At the HSE06-D3(BJ)//r2SCAN+rVV10 level, the reaction InCH3(g) → InCH3* (adsorption of a growth species) on unpassivated clean InSb(110) surface (periodic surface cell, 1.80 nm²) (remark: not checked against measurements) shows an E_ads (negative for exothermic adsorption) of -1.73 eV.

According to HISS, the platinum-silicon pair (Pt_Si–Si_i) in diamond cubic Si (net magnetization 1 μB (q = +1), 0 μB (q = 0)) (remark: it has rearranged away from the named sites; such values missed their lab check) has a vertical emission energy for recombination of a conduction band electron with the defect in charge state +1 of 1.09 eV, a vertical electron photoionization energy of the defect in charge state 0 of 1.40 eV and a vertical photoionisation energy for hole release from charge state +1 of 0.33 eV.

At the optB86b-vdW on r2SCAN geometries level, iron substituting for boron (FeB) in NbB2 in P6/mmm (remark: not checked against measurements) shows a Fe impurity formation energy, referenced to bulk Fe and bulk B of 0.79 eV.

At the DFT (r2SCAN) level, Ta on Zr's site in monoclinic ZrO2 in P21/c (net spin 0 μB at charge +1 and 1 μB at charge 0) (remark: from an extrapolated curve; such barriers missed their lab check, and real ones can be far lower) shows a classical electron capture barrier at charge +1 from the configuration coordinate diagram of 0.03 eV and a Marcus electron-capture barrier, q = +1 of 0.04 eV.

According to r2SCAN+rVV10, a free-standing (101) slab of tetragonal (P42/nmc) HfO2 with 5 cation layers (indexing cell: 3.6 × 3.6 × 5.2 Å, adsorbate: O (as peroxide), coverage per face: 4 O per 45 Å² cell) (remark: the same calculation in HSE06 missed its lab check; it may have no barrier to the lower form; only metastable; the k-mesh can miss a band edge) has an ionization energy from the bulk VBM averaged over both surfaces of 8.21 eV.

At the r2SCAN+rVV10//rev-vdW-DF2 level, the step in which adsorbed NH3 and adsorbed F react to give adsorbed NH2 and adsorbed HF on Ir(100) (remark: not checked against measurements) shows a reaction energy with each species adsorbed separately of 0.25 eV.

According to DFT (r2SCAN), an O atom (bonded to 3 In and 1 Zn; 3.46 Å from the defect) at an O vacancy (charge 0; the missing O was bonded to 4 In; nearest metals In at 1.8 Å, In at 2.0 Å, In at 2.4 Å, In at 2.7 Å and In at 3.9 Å) in amorphous In-Ga-Zn-O (In:Ga:Zn = 10:1:1) (remark: such values missed their lab check; a learned potential made the glass) has a ¹⁷O NMR quadrupolar coupling parameter C_Q of 4.76 MHz and a ηQ of 0.12.

According to ωB97X-D3(BJ), the gas-phase ligand exchange Al(CH3CH(CH3)O)(CH3)2 + SiCl(CH3)3 → Al(CH3)2Cl + Si(CH3)3(OCH(CH3)2) has a ΔS‡ (298 K, 1 bar, singlet path, vs. separated reactants) of -223.0 J/(mol K) and a zero-point vibrational energy contribution to the enthalpy of activation from separated reactants along the singlet path of 8.5 kJ/mol.

According to harmonic transition-state theory on rev-vdW-DF2, the reaction ZrHCl3* → ZrCl3* + H* on Al-terminated D023-ZrAl3(110) (remark: this method missed its lab check on barriers) has a base-10 logarithm of the forward reaction rate constant in s⁻¹ at 200 °C of 6.4, a base-10 logarithm of the forward reaction rate constant in s⁻¹ at 300 °C of 7.7, a base-10 logarithm of the forward reaction rate constant in s⁻¹ at 400 °C of 8.6 and a log10 of the site-normalized backward rate constant in s⁻¹ at unit coverages, 300 °C of 11.6.

According to r2SCAN with semicore states, a Zn atom (bonded to 5 O at 2.01 to 2.18 Å) in amorphous Ga-Zn mixed oxide with a molar Ga-to-Zn ratio of 1:5 (defect-free quenched configuration #4) (remark: such values missed their lab check; a learned potential made the glass) has a ⁶⁷Zn NMR quadrupolar coupling parameter C_Q of 15.0 MHz.

According to DFT (PBEsol), polar orthorhombic (Pca21) Hf0.5Zr0.5O2 with Sc on 12.5% of the cation sites and compensating vacancies on 3.12% of the O sites ((001) film at 0% biaxial strain, one quasi-random Hf14Zr14Sc4O62 cell, uniform polarization reversal with oxygen crossing the cation planes, through Pbcm) (remark: the same calculation in r2SCAN+rVV10 missed its lab check; real films switch at far lower fields) has an Ec,int from the path's maximum slope, forward direction of 18.9 MV/cm and an Ec,int from the path's maximum slope, backward direction of 20.1 MV/cm.

At the r2SCAN+rVV10 level, HCOOH on hydroxylated wurtzite ZnO(0001) (5.6 bridging OH/nm²) (molecular adsorption, coverage 0.92 nm⁻²) (remark: not checked against measurements; the slab has an unscreened polarization field; at best metastable, as a reacted form is lower in r2SCAN+rVV10; a bond of the surface opens) shows an adsorption energy E_ads (negative = exothermic) of -1.48 eV.

According to DFT (PBEsol), Ag solute atom in the Σ7 (321)/[-111] symmetric tilt GB in face-centred cubic Rh (1 solute atom per 0.81 nm²) (remark: only its sign in r2SCAN was checked against measurements) has a Rice-Wang embrittlement energy per solute atom, signed negative for embrittlers and positive for cohesion enhancers, solute not redistributed after cleavage of -0.74 eV.

At the hybrid DFT (HSE06) level, the iron-lithium pair (Fe_Ga–Li_i) in β-Ga2O3 (most stable geometry for each charge state) (remark: the pair may not be bound; the supercell may bias an open shell's anisotropy; not checked against measurements) shows a change in defect formation energy at -1.5% volumetric strain under hydrostatic deformation, charge state +2, Fermi level at the VBM of 92 meV, a change in defect formation energy at +1.5% volumetric strain under hydrostatic deformation, charge state +2, Fermi level at the VBM of -88 meV, a change in defect formation energy at -2% biaxial strain in the (001) plane for charge state +2, with the Fermi level at the VBM of 273 meV, a change in defect formation energy at +2% biaxial strain in the (001) plane for charge state +2, with the Fermi level at the VBM of -51 meV, a ΔEf (q = +2, EF = E_VBM) at -1% strain under uniaxial stress along [100] of 57 meV and a ΔEf (q = +2, EF = E_VBM) at +1% strain under uniaxial stress along [100] of -60 meV.

At the RPBE level, Ag diffusion along the coincidence interface of Cu(111) with C-terminated 3C-SiC(-1-1-1) (matched at 13:9 surface cells, rotated by 13.9°, SiC strained by -1.4% and -1.4%) (remark: the same calculation in r2SCAN missed its lab check; an idealized interface) shows a segregation energy, E_seg, with respect to the most stable bulk site in Cu (negative for attraction) of -0.09 eV.

According to DFT (PBEsol), Pt solute substituting for Ag at the edge dislocation with Burgers vector 1/2⟨110⟩ in Ag in Fm-3m (b = 1/2⟨110⟩, line direction ⟨112⟩, slip plane (111), defect spacing of 9.9 Å along the line) has a shortest interatomic distance to Pt at the core of 2.77 angstrom, a q_Löwdin(Pt) at the dislocation core of -0.27 e, a distance from the dislocation core center to the most stable site of 6.4 angstrom and a percentage excess in Voronoi volume at its preferred site in the pristine core of -2.1 %.